DFT results

At the r2SCAN+rVV10 level, Cl₅Cs₃Hg in I4/mcm shows a shear modulus μ of 8 GPa and a Young's modulus of elasticity of 20 GPa.

According to r2SCAN+rVV10, RhTe₁₀Ti₄ in C2/m has a ρ_calc of 6.40 g/cm3, an energy relative to competing phases of 16 meV atom⁻¹, an atomization energy per atom of 4.11 eV atom⁻¹ and a total density of states (TDOS) at E_F of 0.13 per eV per atom.

At the r2SCAN+rVV10 level, As₂CsSc₂ in I4/mmm (remark: the magnetic order is undecided) shows a net magnetic moment μ of 0.0 Bohr magnetons per atom.

At the r2SCAN meta-GGA level, ordered Mn₂Ga₀.₅Al₂.₅ in C2/m shows an average volume per atom of 15 Å3/atom.

According to r2SCAN+rVV10, IrOsS₂SbTe in P2₁ (NM calculation) has a theoretical E_gap of 0.2 eV.

At the r2SCAN meta-GGA level, Ca₄GdNO₄ in I4/m (remark: the magnetic order is undecided) shows a net magnetic moment μ of 0.7 Bohr magnetons per atom.

At the r2SCAN+rVV10 level, LaO₁₂Re₃ in P6₃/m shows a ρ_calc of 5.62 g/cm3 and an atomization energy per atom of 6.05 eV atom⁻¹.

At the r2SCAN+rVV10 level, Cl₂Ga₄Mg₂O₂S₅ in P3̄m1 shows an E_form of -1.5 eV atom⁻¹.

At the r2SCAN+rVV10 level, LiAcMo6Se6S2 in P1 shows an E_form of -1.0 eV atom⁻¹.

At the r2SCAN meta-GGA level, Ca₃N₄ in P1̄ (NM calculation) shows an average volume per atom of 15 Å3/atom.

According to r2SCAN+rVV10, BiCuO₂PbTe in P4/nmm has a ρ_calc of 9.14 g/cm3, an energy relative to competing phases of 27 meV atom⁻¹ and an atomization energy per atom of 3.85 eV atom⁻¹.

According to r2SCAN+rVV10, BaFSbZn in P4/nmm has a bulk elastic modulus of 49 GPa.